Simulation summary

r²SCAN+rVV10 run on hydroxylated α-cristobalite SiO2(101) (single silanols, 4.9 OH/nm²), band of the bend of NH bonded to N and Ru (the lower in wavenumber of 2 such; one mode per cell) at the reacting site after the step O-Ru(EtCp)* + N2H4 → O-Ru(NHNH2)* + EtCpH (earlier: Ru(EtCp)(dmpd) binds at O-H and loses dmpd as Hdmpd; dmpd = 2,4-dimethylpentadienyl), cell covering 1.6 square nanometres (remark: not checked against measurements; the product may have lower forms) finished: infrared intensity per cell for polarization perpendicular to the surface = 4.3 km/mol